formula & space group & case & theory & result \\
\hline
Mg$_5$SeTe$_4$ & I$\bar{4}$m2 & - & PBEsol+D3(BJ) & m$_e$* 0.19 m0 \\
K$_2$TeBr$_4$I$_2$ & I4/m & (001)-plane biaxial strain: +1.5% & TPSSh & calculated E$_g$ 2.36 eV \\
NaAgGa2S4 & I-4 & - & HSE & formation energy -0.86 eV per atom \\
RhCo5 & P4/mmm & - & HSE & minimum optical phonon frequency ω$_{min}$ at the Γ point (imaginary modes negative) 93.08 cm⁻¹ \\